| formula | space group | system | functional | remark | surface energy [J/m²] |
|---|---|---|---|---|---|
| (11-20)-oriented Cs₂K₂HgSb₂ surface | R-3m, rhombohedral | 9.1 Å thin film | PBEsol | - | 0.22 |
| (110)-oriented Sc₅Pt₄Sn surface | P4/mmm, tetragonal | 9.2 Å thin film | r²SCAN+rVV10+SOC | doubtful: it includes the strain energy of another functional's geometry | 1.29 |
| (100)-oriented MnAu₂Ag surface | I-4m2, tetragonal | 4.0 Å thin film | SevenNet-l3i5 (machine-learned potential) | - | 0.96 |
| (100)-oriented Co₂Ge surface | Pnma, orthorhombic | 7.4 Å thin film | MACE-MPA-0 (machine-learned potential) | - | 1.67 |
| (001)-oriented Fr₅HF₄ surface | I4/m, tetragonal | 6.1 Å thin film | PBEsol | - | 0.10 |
| (10-10)-oriented FeCo₃Pd₂ surface | P-3m1, trigonal | 4.5 Å thin film | HSE06 | doubtful: it includes the strain energy of another functional's geometry | 1.71 |
| (11-20)-oriented InAl₃PAs₃ surface | P3m1, trigonal | 4.0 Å thin film | CHGNet 0.3.0+D3(BJ) (machine-learned potential) | - | 0.59 |
| (11-20)-oriented SrRuGe₃ surface | P6₃/mmc, hexagonal | 9.2 Å thin film | MACE-MPA-0 (machine-learned potential) | - | 0.79 |